With DFT-r2SCAN, we obtain for tetragonal Mo2B (I4/mcm, tetragonal) ((100) in-plane biaxial strain of +1.5%) a density of states within about 0.2 eV of the Fermi level of 0.637 states/eV per atom, an energy relative to the unstrained cell of 8.896 meV/atom and a mean in-plane stress, positive in tension of 7.748 GPa.